DFT results

| Formula | Space group | Case | Method | Result |
|---|---|---|---|---|
| AlCuMg30O32 | P4/mmm, no. 123 | - | hybrid DFT (HSE06) | calculated band gap 3.57 eV |
| AuGa5Te8 | P-42m, no. 111 | (001) facet | r2SCAN+rVV10 | surface energy 0.25 J m-2 |
| Ba2Mn2O13PSi2Ti | P-1, no. 2 | - | r2SCAN+U | volumetric mass density 4.33 g/cm3; energy above the lowest-energy combination of other phases 30 meV/atom |
| Bi3O11Pt3 | Pn-3, no. 201 | (110) facet | DFT (r2SCAN) | surface energy 1.43 J m-2 |